First-principles data

r2SCAN+U shifted to the HSE06 gap run on K2CdFeF6 (I4/mmm, #139) finished: long-wavelength refractive index = 1.49, clamped-ion dielectric permittivity ε(∞) = 2.23, refractive index at 589 nm = 1.51, birefringence in the long-wavelength limit = 0.001, Δn(589 nm) = 0.001, energy at which direct absorption first reaches 1 per micrometre = 5.28 eV
r2SCAN+rVV10 shifted to the HSE06 gap run on Y2NBrCl2 (C2/m, #12) finished: refractive index at 589 nm for light polarized at 27° to a = 2.02, refractive index along the b axis at 589 nm = 2.04, RI at 589 nm (60° from the c axis) = 2.07
HSE06 hybrid DFT run on Cd2UTcO8 (Cmmm, #65) finished: highest Tc on-site moment magnitude within atom-centered spheres = 0.50 Bohr magnetons
r2SCAN meta-GGA run on RuIr5B4 (C2/m, #12) finished: mean Bader effective charge QB of Ru = 0.20 e, mean Bader effective charge QB of Ir = -0.25 e, mean Bader effective charge QB of B = 0.26 e
r2SCAN meta-GGA run on Sc2NiPdC (P4/mmm) finished: interband ε2 at 3 eV = 6.2, interband ε2 at 5 eV = 8.9
r2SCAN meta-GGA run on LaAl12 (I4/mmm, #139) finished: volume-normalized absorption cross section of a small nanosphere in water (400–700 nm) = 5.1 μm²/μm³, volume-normalized absorption cross section of a small nanosphere in water (700–1350 nm) = 1.3 μm²/μm³
r2SCAN meta-GGA run on Ti5MnPt6 (Immm) finished: formation enthalpy = -0.94 eV/atom
r2SCAN meta-GGA run on BaRh2In (P63/mmc) finished: interband ε2 at 0.5 eV = 23, interband ε2 at 0.75 eV = 26, interband ε2 at 1 eV = 22, interband ε2 at 1.25 eV = 19, interband ε2 at 1.5 eV = 12, interband ε2 at 2 eV = 13
r2SCAN meta-GGA run on LaPd6Al12 (R-3m) finished: unscreened intraband plasma energy = 2.88 eV, smallest principal value of unscreened ħω_p = 2.81 eV, lowest plasmon energy = 16.08 eV, solar-weighted absorptance of an optically thick sample = 40 %, visible light transmittance of a 10 nm film = 16 %, spectral width of the indefinite-permittivity range = 0.00 eV
r2SCAN+rVV10 run on CsRbK2OI2 (I4mm, #107) finished: shear modulus = 5.2 GPa, Young's modulus E = 14.1 GPa, Poisson's ratio (μ) = 0.35, mass per unit volume = 3.58 g/cm³, inverse volume compressibility = 15.7 GPa, universal anisotropy index (5G_V/GR + KV/KR − 6) = 13
r2SCAN+U run on BaMnF6 (Fm-3m, #225) finished: energy above the ground-state hull = 90 meV/atom, mass per unit volume = 3.01 g/cm³; vs observed: BaMnF6 (BaGeF6 type, R-3m): density = 4.58 g/cm³ (X-ray density)
r2SCAN meta-GGA run on KCu3Cl6 (C2/m, #12) finished: calculated band gap = 0.00 eV
r2SCAN meta-GGA run on KZrS2 (R-3m) finished: interband ε2 at 0.5 eV = 0.01, interband ε2 at 0.75 eV = 0.14, interband ε2 at 1 eV = 0.36, interband ε2 at 1.25 eV = 0.44, interband ε2 at 1.5 eV = 0.39, interband ε2 at 2 eV = 0.35
r2SCAN meta-GGA run on RhPt6Al (P4/mmm, #123) finished: fractional change in magnetic moment per fractional change in volume = 3.00, inverse volume compressibility = 251 GPa
r2SCAN+rVV10 run on C7H8O (P21, #4) finished: oxygen electric field gradient (Vzz) = -16.3 ×10²¹ V/m², EFG asymmetry parameter η at the O site = 0.92, O quadrupolar coupling magnitude = 10.1 MHz, highest ν_NQR(O) = 2.71 MHz
r2SCAN meta-GGA run on ordered Zr0.5Ti1.5Cu (P4mm, #99) finished: Zr 4d electron count per atom (filled states) = 3.3, occupied Zr 4d band centre relative to EF = -1.67 eV, Ti 3d electron count per atom (filled states) = 2.9, occupied Ti 3d band centre relative to EF = -1.47 eV, Cu 3d electron count per atom (filled states) = 9.7, occupied Cu 3d band centre relative to EF = -3.57 eV